{"compound": "Ti2Co3Si", "space_group": "P63/mmc", "system": "(10-10) surface, 8.3 Å film", "method": "optB88-vdW", "density of states N(E) averaged over approximately EF ± 0.2 eV [states/eV per atom]": 1.146}
{"compound": "CuSiAsS", "space_group": "#160", "system": "(11-20) facet, 5.6 Å film", "method": "DFT (LDA)", "remark": "doubtful: it includes the strain energy of another functional's geometry", "surface formation energy [J/m2]": 0.78}
{"compound": "Sc2PdSi2", "system": "film, in (100) orientation,, about 13 Å thick (on the ordered crystal's own axes), with Zr for the outermost Sc", "method": "DFT-HSE06", "work function φ [eV]": 3.72}
{"compound": "CuClI", "space_group": "#2", "system": "(010) facet, 11.7 Å film", "method": "DFT-r2SCAN", "density of states N(E) averaged over approximately EF ± 0.2 eV [states/eV per atom]": 1.165}
{"compound": "ordered Sr0.5Ca0.5RhGe", "space_group": "#99", "method": "DFT-r2SCAN", "density of states N(E) averaged over approximately EF ± 0.4 eV [states/eV per atom]": 0.557}
{"compound": "L12 PdCu3", "space_group": "#221", "system": "Sc incorporated on the Pd sublattice (Sc_Pd), 1 in 8", "method": "DFT-HSE06", "density of states N(E) averaged over approximately EF ± 0.4 eV [states/eV per atom]": 0.250}
{"compound": "Fe3AlN4", "space_group": "R3m", "method": "DFT-PBEsol", "unit-cell edge length a [Å]": 3.009, "lattice constant c [Å]": 29.17}
{"compound": "TiVO4", "space_group": "#51", "system": "(110) facet, 5.3 Å film", "method": "DFT-PBEsol", "surface formation energy [J/m2]": 0.97}
{"compound": "ordered PbS0.25Se0.75", "space_group": "#12", "system": "(010) facet, 4.3 Å film", "method": "DFT-r2SCAN", "electron affinity (EA) [eV]": 3.06}
{"compound": "rhombohedral BiFeO3", "space_group": "R3c", "system": "Au substituting for Bi, 1 in 8", "method": "DFT-r2SCAN", "remark": "doubtful: the result may have an error that comes from the set-up or the analysis", "average distance from the dopant site to its 6 nearest neighbors [Å]": 2.301}
{"compound": "YFeF6", "space_group": "#225", "system": "(001) facet, 4.1 Å film", "method": "HISS", "magnetic moment [μB/atom]": 0.62}
{"compound": "MgAgF4", "space_group": "P21/c", "method": "SevenNet-0 (machine-learned potential)", "lowest zone-centre optic mode frequency (negative when imaginary) [cm^-1]": 63.10}